{"formula": "NaCrTiS4", "sg": "Cm", "xc": "r2SCAN", "site-averaged Cr spin moment (incl. induced contributions) [μ_B]": 3}
{"formula": "C15H12ClN3O4", "sg": "Cc", "xc": "r2SCAN+rVV10 shifted to the HSE06 gap", "direct optical absorption onset E_onset at 1 μm⁻¹ [eV]": 2.89, "calculated E_onset − Eg [eV]": 0.01, "direct optical absorption onset E_onset at 10 μm⁻¹ [eV]": 2.94, "direct optical absorption coefficient α at λ = 589 nm [per μm]": 0.00, "maximum theoretical PV efficiency for a 0.5-micrometer-thick absorber (direct absorption only) [%]": 4.4}
{"formula": "FeB-type YbCu", "xc": "r2SCAN", "reflectance at a wavelength of 450 nm [%]": 61, "reflectance at a wavelength of 550 nm [%]": 66, "reflectance at a wavelength of 633 nm [%]": 69, "reflectance at a wavelength of 650 nm [%]": 69}
{"formula": "Hf2ZrAs", "sg": "Cmcm", "xc": "r2SCAN", "Re(ε) at 633 nm": 2.8, "imaginary dielectric function ε2(633 nm)": 25}
{"formula": "Cu2Sc2Ge4O13", "sg": "P21/m", "xc": "r2SCAN", "energy offset ΔE to the next same-spin valence band [eV]": 0.00}
{"formula": "Sr2CaPd3As4", "sg": "P-4m2", "xc": "r2SCAN", "Sr 4d partial density of states at the Fermi level per eV per Sr atom": 0.17, "Ca 3d partial density of states at the Fermi level per eV per Ca atom": 0.26, "Pd 4d partial density of states at the Fermi level per eV per Pd atom": 0.38, "As 4s partial density of states at the Fermi level per eV per As atom": 0.024, "As 4p partial density of states at the Fermi level per eV per As atom": 0.46}
{"formula": "UON", "sg": "Pnma", "xc": "HSE06", "calculated direct band gap [eV]": 2.20}
{"formula": "Ca4Sb2Te", "sg": "I-42d", "xc": "r2SCAN+rVV10", "me* (∥ ab) [m_0]": 1.4, "electron effective mass along c [m_0]": 1.4}
{"formula": "PrCo2Al8", "sg": "Pbam", "xc": "r2SCAN", "mean Pr Bader volume [Å^3]": 21.0, "mean Co Bader volume [Å^3]": 30.6, "mean Al Bader volume [Å^3]": 11.9}
{"formula": "Mg6GaBi", "sg": "Amm2", "xc": "r2SCAN", "perceptual lightness L*": 92, "redness (a*)": -1, "color parameter b*": 0.00, "CIELAB chroma": 1}
{"formula": "Y3Ni2Ge4", "sg": "C2/m", "xc": "r2SCAN", "volume-normalized absorption cross section of a small nanosphere in water (400–700 nm) [μm²/μm³]": 14, "volume-normalized absorption cross section of a small nanosphere in water (700–1350 nm) [μm²/μm³]": 6.1}
{"formula": "Sr2BiFeO6", "sg": "Fm-3m", "xc": "r2SCAN+U", "O 2p PDOS per atom integrated over occupied states": 5.2, "DOS-weighted average of E − E_VBM over occupied O 2p states [eV]": -2.76}
{"formula": "VNiPt4", "sg": "Cmmm", "xc": "r2SCAN", "elastic constant C11 [GPa]": 334, "elastic constant C12 [GPa]": 192, "elastic constant C13 [GPa]": 224, "elastic constant C22 [GPa]": 348, "elastic constant C23 [GPa]": 195, "elastic constant C33 [GPa]": 355}
{"formula": "Ba3P4", "sg": "Fdd2", "xc": "r2SCAN+rVV10", "bulk elastic modulus [GPa]": 40}
{"formula": "Na2NpSnSe4", "sg": "P2/m", "xc": "r2SCAN+rVV10", "magnetic moment per atom [Bohr magnetons per atom]": 0.00}
{"formula": "Ba2OsO6", "sg": "Fm-3m", "xc": "r2SCAN", "bulk-to-shear modulus ratio": 2.43, "speed of longitudinal sound waves [km/s]": 3.84, "transverse speed of sound [km/s]": 1.98, "Debye sound velocity vD [km/s]": 2.21, "TD [K]": 265, "minimum phonon thermal conductivity [W m-1 K-1]": 0.70}